According to r2SCAN, Y2Zr8O19 (P-4m2, No. 115) has an ε∞ (r2SCAN) of 4.94.